## Zr₂MnOs₃ [R-3m]
r2SCAN meta-GGA results
field gradient Vzz (Os): -22.8 ×10²¹ V/m²
field gradient's asymmetry (Os): 0.53
quadrupole coupling size (Os): 474 MHz
highest NQR line (Os): 248 MHz

## SrIrSn₅ [P4/mmm]
r2SCAN meta-GGA results
field gradient Vzz (Ir): 6.42 ×10²¹ V/m²
field gradient's asymmetry (Ir): 0.00

## beta-K₂Te₂ [P6₃/mmc], electron carriers
r²SCAN + SOC results
remark: The undoped crystal's own electrons and holes change the coefficient by 10 μV/K or more up to 10¹⁸ per cm³ at 900 K, and the second set's often at heavier doping and lower temperature too. Those values hang on the gap, and on giving electrons and holes the same relaxation time. r2SCAN usually makes a gap too narrow. HSE06 gives these bands a gap of 1.19 eV
Seebeck coefficient at 600 K (doping 1e+21 per cm³): -66 μV/K

## Na₂RuOsO₆ [P2₁/c], 189Os Mössbauer effect
r2SCAN meta-GGA results
quadrupole coupling (Os): 2.50 mm/s
field gradient Vzz (Os): 3.51 ×10²¹ V/m²
field gradient's asymmetry (Os): 0.55

## IrPd₅ [Cmmm]
r²SCAN + SOC results
magnetic anisotropy constant: 1.44 MJ/m³
magnetic anisotropy energy: 0.80 meV per magnetic atom
magnetic anisotropy field: 14 T
magnetic hardness parameter: 5.28

## BaAgBiTe3 [P21/m]
r²SCAN + SOC results
remark: The undoped crystal's own electrons and holes change the coefficient by 10 μV/K or more up to 10¹⁸ per cm³ at 300 K, up to 10¹⁹ at 600 K and up to 10²⁰ at 900 K, and the second set's often at heavier doping and lower temperature too. Those values, of which some even have their sign reversed, hang on the gap, and on giving electrons and holes the same relaxation time. r2SCAN usually makes a gap too narrow. HSE06 gives these bands a gap of 0.54 eV
undoped Seebeck coefficient (third, 600 K): -14 μV/K

## MgAl₂Se₄(0001) covered by GeSb₂Te₄(0001)
r²SCAN+rVV10 with HSE06 band edges results
remark: this method missed its lab check
conduction offset (film less substrate): -1.04 eV

## SrPtAl [P4/nmm]
r2SCAN meta-GGA results
field gradient Vzz (Pt): -1.93 ×10²¹ V/m²
field gradient's asymmetry (Pt): 0.00

## Fe3Rh2Pd [P4/mmm]
r²SCAN + SOC results
magnetic anisotropy constant: 0.42 MJ/m³
magnetic anisotropy energy: 0.071 meV per magnetic atom
magnetic anisotropy field: 0.60 T
magnetic hardness parameter: 0.41
bound on the energy product: 550 kJ/m³

## NbI₃ [C2/c]
r²SCAN+rVV10 results
gap slope with pressure: -53.6 meV/GPa
calculated gap slope with log volume: 0.72 eV
calculated least direct gap slope with log volume: 0.72 eV
log moment slope with log volume: 0.38
hydrostatic bulk modulus: 13.4 GPa

## V₂MnGa₂ [C2/m]
r²SCAN + SOC results
orbital moments (spins along [1 0 0.56], V): -0.023 μB
orbital moments (spins along [1 0 0.56], Mn): 0.012 μB
orbital moments (spins along [0.28 0 1], V): -0.018 μB
orbital moments (spins along [0.28 0 1], Mn): 0.010 μB

## Y₂RuIrAl [Imm2], 193Ir Mössbauer effect
r2SCAN meta-GGA results
quadrupole splitting (Ir): -6.56 mm/s
field gradient Vzz (Ir): -41.2 ×10²¹ V/m²
field gradient's asymmetry (Ir): 0.45

## MgCd2Se3 [Imm2]
r²SCAN+rVV10 and r²SCAN results
hole polaron mass: 0.90 m_e

## BaH₂SiP₄O₁₄ [P-1], at T = 600 K
r2SCAN meta-GGA results
median speed (heat carriers along the worst direction): 2.0 km/s
median lifetime (heat carriers along the worst direction): 2.8 ps

## BaFe₂Ga₉ [P6/mmm]
r²SCAN + SOC results
magnetic anisotropy constant: 0.52 MJ/m³
magnetic anisotropy energy: 0.35 meV per magnetic atom

## C₃₀H₂₈S₂ [P-1]
r²SCAN+rVV10 shifted to the HSE06 gap results
Abbe number: 3.7